Computed values

Q: What does ωB97M-V//ωB97X-D3(BJ) give for gaseous SnH2(CF3) (name: dihydrido(trifluoromethyl)tin)?
A: The Sn(5p) character of the attached electron's orbital at the anion's equilibrium geometry is 61 %, the Sn(5s) character of the attached electron's orbital at the anion's equilibrium geometry is 22 %, the H(1s) character of the attached electron's orbital at the anion's equilibrium geometry is 11 % and the excess-electron orbital RMS radius (optimised anion) is 1.9 Å.

Task: estimate the transition-state theory on r2SCAN+rVV10 result for the reaction MoCl5 → MoCl4* + Cl* at a full inhibitor layer of (dimethylamino)trimethylsilane (bound by SiMe3(NMe2) → SiC4H12N* + CH3*; 0.9 per nm²) on amorphous Al₂O₃ with no terminating surface groups (1.11 nm² cell, gas at 10 Pa) (remark: not checked against measurements; an unconfirmed saddle; one patch of a glass that a learned potential made; with estimated vibrations).
Answer: activation energy of the reaction from the adsorbed state, from the local Arrhenius slope at 400 °C 0.47 eV, log10 of the prefactor of the reaction from the adsorbed state in s⁻¹ at 400 °C 13.2, log10 of the forward rate constant from the adsorbed state (s⁻¹) at 400 °C 9.7, log10 of the rate constant of the reverse reaction in s⁻¹ at 400 °C 8.0 and log10 of forward reaction events per site per second at 400 °C, disregarding the reverse reaction 4.1

Q: What does PBE0-D3(BJ)//ωB97X-D3(BJ) give for the gas-phase dissociative electron attachment e⁻ + C6H5Cl → C6H4Cl⁻ (SMILES Clc1[c]cccc1) + H (parent molecule: chlorobenzene) (remark: not checked against measurements)?
A: The Eth (thermochemical, 0 K) is 3.16 eV.

Task: estimate the PBE0-D3(BJ)//ωB97X-D3(BJ) result for the gas-phase oxidative addition Mo(C6H6)(CO)2 + NH3 → MoH(C6H6)(NH2)(CO)2 (remark: the same calculation in ωB97M-V missed its lab check on transition metals' reaction enthalpies).
Answer: ΔH_rxn at 298 K -23.3 kJ mol⁻¹

Task: estimate the CCSD(T)//ωB97X-D3(BJ) result for the gas-phase dissociative electron attachment e⁻ + Te(CF3) → Te + CF3⁻ (remark: not checked against measurements).
Answer: Eth (thermochemical, 0 K) 0.34 eV

Task: estimate the rev-vdW-DF2 result for the step from cyclo[CH₂CHCHCH₂CHCHCHCH]* and O* (initial state) to cyclo[CH₂CHCHCHCHCHCHCH]* and OH* (final state) on the Cu(111) facet (remark: this method missed its lab check).
Answer: energy barrier measured from the isolated adsorbed reactants 0.33 eV

Task: estimate the optB88-vdW//rev-vdW-DF2 result for the Mo(PF₃)₂ adsorbate on the Si termination of hexagonal MoSi₂(101̄1) (remark: the same calculation in rev-vdW-DF2 missed its lab check).
Answer: E_f (vs. Mo(s), HF(g), PH₃(g), H₂(g)) -4.84 eV

Task: estimate the LAK on r2SCAN geometries result for a Ga atom (bonded to 5 O; 3.10 Å from the defect) at an O vacancy (charge 0; the missing O was bonded to 2 Ga and 1 Zn; nearest metals Zn at 1.6 Å, Ga at 1.6 Å, Ga at 1.6 Å, Ga at 3.1 Å and Ga at 3.3 Å) in non-crystalline In–Ga–Zn oxide with [In]:[Ga]:[Zn] = 1:2:1 (remark: such values missed their lab check; a learned potential made the glass).
Answer: ⁷¹Ga NMR quadrupolar coupling parameter C_Q -11.2 MHz

Task: estimate the B2GP-PLYP-D3(BJ)//ωB97X-D3(BJ) result for the gas-phase dissociative ionization e⁻ + AlMe2(CF3) → AlMe(CF3)⁺ (rearranged) + CH3 + 2 e⁻ (remark: not checked against measurements).
Answer: Eth (thermochemical, 0 K) 9.26 eV

Task: estimate the r²SCAN result for an O atom (bonded to 1 In and 2 Ga; 3.28 Å from the defect) at interstitial H (charge +1; as a hydroxyl; nearest metals Zn at 2.3 Å, Zn at 2.4 Å, Ga at 2.5 Å, Ga at 2.8 Å and In at 3.2 Å) in amorphous InGaZnO₄ quenched at 270 K/ps (remark: such values missed their lab check; a learned potential made the glass).
Answer: oxygen-17 quadrupolar coupling C_Q 5.47 MHz and quadrupolar asymmetry parameter ηQ 0.37

Q: What does rev-vdW-DF2 give for Ni(CH₂CHCH₂)₂* dissociation to Ni(CH₂CHCH₂)(CH₂CCH₂)* + H* on Ni-terminated δ-Ni₂Si(100) (cell axes ordered b < a < c) (remark: this method puts whole depositions too far uphill)?
A: The reaction energy relative to isolated adsorbed species, without coadsorbate interactions is 0.21 eV.

Q: What does HISS give for V_O near the Al₂O₃/GaN(0001) interface (0.8 Å into the amorphous Al2O3 from interface 1, the Ga face, (0001), of GaN against Al2O3, at a site bonded to 2 Al + 1 Ga, Fermi level at the VBM of GaN, against O2 molecules) (remark: one site in one model; not checked against measurements)?
A: The E_f (q = +1) is 3.33 eV and the E_f (q = 0) is 5.62 eV.

Q: What does r2SCAN ΔSCF on r2SCAN+rVV10 geometries give for a Zr atom (in C6H18N3O3Zr; bonded to 3 N, and to 2 O of the surface) of the adsorbed product of the step O-Zr(NMe2)3* + O3 → O-Zr(NMe2)2(NMeCH2-OOOH)* (earlier: Zr(NMe2)4 binds at O-H and loses NMe2 as HNMe2) on hydroxylated monoclinic ZrO₂(1̄11) surface (4.5 bridging OH/nm²) (coverage 0.75 per nm²) (remark: not checked against measurements; the product may have lower forms; less sure for a transition metal in a compound)?
A: The core-level Zr 3d5/2 binding-energy shift (relative to Zr bonded to 4 N in gaseous Zr(NMe2)4) is 0.19 eV, the initial-state part of the Zr 3d5/2 shift (relative to Zr bonded to 4 N in gaseous Zr(NMe2)4) is 1.07 eV and the final-state (screening) part of the Zr 3d5/2 shift (relative to Zr bonded to 4 N in gaseous Zr(NMe2)4) is -0.88 eV.

Q: What does LAK with a full core hole on r2SCAN geometries give for an O atom (of a hydroxyl; neighbours Zn at 2.01 Å (which has 4 O), In at 2.29 Å (6 O), In at 2.40 Å (5 O); H at 0.993 Å; 0.99 Å from the defect) at interstitial H (charge +1; as a hydroxyl; nearest metals Zn at 2.3 Å, Zn at 2.3 Å, In at 2.6 Å, Ga at 2.8 Å and In at 3.0 Å) in amorphous In-Ga-Zn oxide (In:Ga:Zn = 2:1:1) (1 eV broadening, energy scale calibrated to ZnO's measured peak) (remark: not checked against measurements; a learned potential made the glass)?
A: The maximum cross-section σ_max of the 1st of 2 O K-edge absorption peaks is 1.13 Mb and the O K-edge XAS peak cross-section (peak 2 of 2) is 1.23 Mb.

Task: estimate the r²SCAN result for F at the coincidence interface of Mo(110) with Ti(0001) (one solute atom per 1.05 nm², matched at 15:14 surface cells, rotated by 0.4°, Ti strained by 1.4% and -0.6%) (remark: not checked against measurements; an idealized interface, with no sites tried inside the Ti; the partner has distorted; a lower, rearranged form isn't counted).
Answer: lowest segregation energy, referenced to a substitutional site in bulk Mo (negative values favour segregation) -4.94 eV

Q: What does HSE06 give for Mo on As's site in monoclinic As2Se3 (P21/c) (on the 4e site with 3 Se neighbours at a mean 2.43 Å, with the pure elements as reservoirs) (remark: a lower state may be missing; a hybrid suits this metal reservoir poorly; not checked against measurements)?
A: The defect formation enthalpy with the Fermi energy at midgap is 0.64 eV, the defect charge state q (EF at midgap) is 0.00 e, the defect formation energy ΔHD,q (q = +2, EF = EV) is 0.01 eV, the defect formation energy ΔHD,q (q = +1, EF = EV) is 0.11 eV, the defect formation energy ΔHD,q (q = 0, EF = EV) is 0.64 eV and the defect formation energy ΔHD,q (q = -1, EF = EV) is 2.29 eV.

Q: What does r²SCAN give for orthorhombic LuCu₂ (Imma, #74) (axes a < b < c)?
A: The length of lattice vector a is 4.217 Å, the b-axis length is 6.590 Å and the length of lattice vector c is 7.161 Å.

Q: What does PBEsol ΔSCF on r2SCAN+rVV10 geometries give for an O atom (in C2H8HfInO3; bonded to Hf and In; accepting an H bond from O) of the adsorbed product of the step Hf-O-H* + InMe3 → Hf-O-InMe2* + CH4 (earlier: HfCl4 binds at O-H and loses Cl as HCl, then H2O replaces the grafted group's Cl with OH, releasing HCl (three times)) on α-cristobalite SiO2(101) with 4.9 single silanols per nm² (coverage 0.61 per nm²) (remark: its lab check passed, but had no case like this; the product may have lower forms)?
A: The EB(O 1s) (adsorbate-free surface E_vac = 0, calibrated to one experimental line) is 535.68 eV and the O 1s relative binding energy (substrate line set to zero) is -2.26 eV.

Task: estimate the RPBE ΔSCF on r2SCAN+rVV10 geometries result for a C atom (bonded to 3 H and C) of intact adsorbed BuSH on pristine Mo(110) (coverage 0.89 per nm²) (remark: not checked against measurements; at best metastable, as a reacted form is lower; the hole is probably overscreened in this small cell).
Answer: core-level C 1s binding-energy shift (relative to C bonded to 3 H and C in gaseous BuSH, after adding the adsorbate-free surface's work function) -1.07 eV

Q: What does ωB97M-V/C-PCM//B3LYP-D4 with no outer waters give for the aqueous-phase ligand exchange between [Zr(OH)₄(H₂O)₂] and C₃H₆O₃ yielding [Zr(C₃H₄O₃)(OH)₂(H₂O)₃] + H₂O (ligand, in any protonation state: L-lactate) (remark: not checked against measurements, and ωB97M-V/SMD's mean absolute error on binding constants is 8.1 log units)?
A: The logarithmic equilibrium constant log K at 25 °C is 4.6.

Task: estimate the rev-vdW-DF2 result for an intralayer C interstitial in free-standing monolayer InSe (remark: the same atoms are lower as another defect; such values missed their lab check).
Answer: (+1/0) CTL above the VBM 0.32 eV, donor ionization energy (+1/0) 1.14 eV, ε(+1/0) vs. vacuum -5.84 eV, acceptor ionization energy (0/-1) 1.48 eV, (0/-1) CTL below the CBM -0.02 eV and ε(0/-1) vs. vacuum -4.68 eV

Task: estimate the ωB97M-V//ωB97X-D3(BJ) result for the removal of one chlorine atom from an isolated BiCl₃ molecule to leave BiCl₂ (remark: not checked against measurements).
Answer: bond strength (BDE, 0 K) 3.05 eV

Q: What does PBEsol + a wind-force scattering model give for the vacancy-mediated jump of one W solute atom into an adjacent vacant Ir site in cubic Ir (Fm3̄m, #225) (2.72 Å jump with fractional vector 0, 0.5, 0.5) (remark: the same calculation in r2SCAN missed its lab check; its sign is often wrong in transition metals)?
A: The K (= Z*w·ρ, j ∥ jump direction, negative along the electron flow) is 163 micro-ohm cm.

Task: estimate the optB88-vdW//rev-vdW-DF2 result for a (311)-oriented cubic PtAl₂ surface (Fm3̄m, #225) (outer planes as cut: Al/Al/Pt/Al at depths of 0.0/0.9/1.3/1.8 Å) (remark: not checked against measurements).
Answer: work function φ 4.23 eV